Computed values

At the DFT (r2SCAN) level, K2Sb2(SO4)F6 (space group P2_1/c) shows an EFG V_zz (S) of 0.60 ×10²¹ V/m², a S-site field-gradient asymmetry parameter of 0.45, an absolute value of the nuclear quadrupole coupling constant of sulfur of 1.01 MHz and a max. NQR freq. (S) of 0.522 MHz.
At the DFT (r2SCAN) level, Hf6RhAl2 (space group P-62m) shows a reflectivity at 450 nm of 50 %, a reflectivity at 550 nm of 51 %, a reflectivity at 633 nm of 50 % and a reflectivity at 650 nm of 50 %.
At the r2SCAN+rVV10 level, Y2Se2S (space group Immm) shows a CBM effective mass of 0.45 m0.
According to r2SCAN+U+rVV10, BaCrSn2F8 (space group P-1) has an energy offset ΔE to the next same-spin valence band of 0.23 eV.
According to DFT (r2SCAN), La4COS2 (space group P2/m) has an average Bader charge of La of 1.62 e, an average Bader charge of C of -2.09 e, an average Bader charge of O of -1.48 e and an average Bader charge of S of -1.46 e.
At the DFT (r2SCAN) level, BaRhIn (space group P2_13) shows a CIELAB lightness L* of 77, an a* value of -1, a b* of 7 and a CIELAB chroma C* of 7.
According to r2SCAN+U+rVV10, CsMgTiBr6 (space group C2) has a μ_0M_s of 0.036 T.
At the hybrid DFT (HSE06) level, Ruddlesden-Popper Sr3Mn2O7 shows a computed VBM–CBM gap of 2.2 eV.